DFT results

When wurtzite Al0.75Sc0.25N with Zn on 4.17% of the cation sites and Si on 4.17% of the cation sites (stress-free, one quasi-random Al32Sc12Si2Zn2N48 cell, single domain) is calculated with HSE06 (remark: the same calculation in r2SCAN+rVV10 missed its lab check), the piezoelectric modulus d33 is 14.4 pm/V, the piezoelectric modulus d31 is -5.3 pm/V, the piezoelectric modulus d15 is -2.7 pm/V and the effective piezoelectric coefficient d33,f of a clamped film along c is 8.87 pm/V. When Pca2₁ ZrO2 with Gd on 12.5% and Ta on 12.5% of the cation sites (stress-free, one quasi-random Zr24Gd4Ta4O64 cell, single domain, axis 1 the long one and 3 along the polarization as counted from fluorite) is calculated with PBEsol (remark: not checked against measurements; uncertain, as one strain is very soft), the piezoelectric modulus d33 is -3.6 pm/V, the piezoelectric modulus d31 is -3.8 pm/V, the piezoelectric modulus d32 is -2.5 pm/V, the piezoelectric modulus d15 is -3.9 pm/V and the piezoelectric modulus d24 is 10.9 pm/V.